Calculated properties

In<sub>3</sub>Ga<sub>2</sub>P<sub>3</sub>As<sub>2</sub> (#8), (010)-oriented surface, slab thickness = 4.1 Å by DFT (PBE) → electron affinity (EA) 3.57 eV